Calculated properties

* AlOs (space group Pm-3m, No. 221), Sc on the Al site (ScAl), chemical potentials bounded by the elemental phases or spontaneous vacancy formation, competing compounds not considered: optB86b-vdW on r2SCAN geometries (remark: not checked against measurements) solution energy (Os-rich, Sc from bulk Sc) -0.71 eV, solution energy (Al-rich, Sc from bulk Sc) 0.03 eV
* amorphous SnO2, one Ar atom, at one cell's lowest site, centred 2.71 Å from the nearest atom of the undisturbed glass, closest contact Ar to O 2.81 Å: PBE0-D3(BJ) on r2SCAN+rVV10 geometries (remark: not checked against measurements; a learned potential made the glass) solution energy (from the free gas, negative if bound) 0.12 eV
* Ni3Si (space group Pm-3m, No. 221), Nb on the Ni site (NbNi): PBEsol on r2SCAN geometries (remark: not checked against measurements) solution energy (against bulk Nb and bulk Ni) 1.28 eV
* TiSi2O6 in non-crystalline form, one Ar atom, guest in the most stable position of one cell, its centre 3.08 Å from the nearest atom of the empty glass, nearest guest–host pair Ar–O at 3.13 Å: r2SCAN on r2SCAN+rVV10 geometries (remark: not checked against measurements; a learned potential made the glass) solution energy (from the free gas, negative if bound) -0.06 eV
* Nb4N3 (space group I4/mmm, No. 139), Bi on the N site (BiN), energetically preferred site among the inequivalent ones: PBEsol on r2SCAN geometries (remark: not checked against measurements) solution energy (against bulk Bi and N2) 11.17 eV
* WC (space group P-6m2, No. 187), P interstitial (P_i), energetically most favorable site, P from gaseous P2 dislodges C and takes its place, 6 W and 9 C around P, host C moved off regular sites: r2SCAN (remark: not checked against measurements; the small cell strains the interstitial, raising its energy) solution energy (without zero-point energy) 5.06 eV, solution energy (with zero-point energy) 5.13 eV
* Mo3Si (space group Pm-3n, No. 223), Os on the Si site (OsSi), chemical potentials bounded by the elemental phases or spontaneous vacancy formation, competing compounds not considered: optB86b-vdW on r2SCAN geometries (remark: not checked against measurements) solution energy (Mo-rich, Os from bulk Os) 0.52 eV, solution energy (Si-rich, Os from bulk Os) 1.74 eV
* As2Se3 in non-crystalline form, one HF molecule, guest in the most stable position of one cell, its centre 3.04 Å from the nearest atom of the empty glass, nearest guest–host pair H–Se at 2.23 Å: PBE0-D3(BJ) on r2SCAN+rVV10 geometries (remark: not checked against measurements; a learned potential made the glass) solution energy (from the free gas, negative if bound) -0.45 eV
* HfB2 (space group P6/mmm, No. 191), Co on the Hf site (CoHf), chemical potentials bounded by the elemental phases or spontaneous vacancy formation, competing compounds not considered: PBEsol on r2SCAN geometries (remark: not checked against measurements; may not be converged with the cell's size) solution energy (Hf-rich, Co from bulk Co) 4.73 eV, solution energy (B-rich, Co from bulk Co) 1.49 eV
* TaTiN2 (space group I41/amd, No. 141), Re on the Ti site (ReTi), atomically ordered alloy: RPBE on r2SCAN geometries (remark: not checked against measurements) solution energy (against bulk Re and bulk Ti) 4.81 eV
* ScAl3 (space group Pm-3m, No. 221), K on the Al site (KAl), chemical potentials bounded by the elemental phases or spontaneous vacancy formation, competing compounds not considered: r2SCAN (remark: not checked against measurements) solution energy (Al-rich, K from bulk K) 4.33 eV, solution energy (Sc-rich, K from bulk K) 3.67 eV
* AuAl2 (space group Fm-3m), Os on Au's site: PBEsol on r2SCAN geometries (remark: not checked against measurements) solution energy (against bulk Os and bulk Au) 0.77 eV
* AlIr (space group Pm-3m, No. 221), Mg on the Al site (MgAl): PBEsol on r2SCAN geometries (remark: not checked against measurements) solution energy (against bulk Mg and bulk Al) 0.36 eV
* NiSi (space group Pnma), C trapped at a vacancy of Si, C next to 5 Ni, including the vacancy's formation, C taken from diamond, removed Si referred to the pure element: RPBE on rescaled r2SCAN geometries (remark: not checked against measurements) solution energy (without zero-point energy) 3.26 eV
* RhSi (space group Pnma), Os on Si's site: optB86b-vdW on r2SCAN geometries (remark: not checked against measurements) solution energy (against bulk Os and bulk Si) 4.28 eV
* Ag atom inserted into amorphous Ta2O5, defect charge +2, EF at mid-gap, mean over cells (lowest-energy site in each): r2SCAN (remark: not checked against measurements; a learned potential made the glass) solution energy (against bulk Ag) 1.51 eV, solution energy (against a free Ag atom) -1.37 eV